Calculated properties

Q: What does DFT-r2SCAN give for USn3 [Pm-3m]?
A: The formation enthalpy is -0.3 eV per atom.
As measured, it has a formation enthalpy of -96.6 kJ/mol (298 K).

Task: estimate the DFT-r2SCAN result for AsTeS2 [P1].
Answer: high-frequency dielectric constant ε∞ (r2SCAN) 5.36